DFT results

an α-In2Se3-type monolayer of In2Se3, at +2% biaxial strain, in a form with sixfold metals and the middle anion off-centre, on the polar form's lattice / r²SCAN+rVV10 (remark: not checked against measurements) / total-energy difference E − E(polar) 56.38 meV per 5-atom cell
single quintuple layer of GaInS₃ in the α-In₂Se₃ type with S-Ga-S-In-S atomic sheets from the bottom, AbCaB form (two octahedral metals, centred middle anion) strained to the polar lattice, vs. polar form with the bottom metal fourfold / HSE06 on r²SCAN+rVV10 geometries (remark: not checked against measurements) / total-energy difference E − E(polar) 596.88 meV per 5-atom cell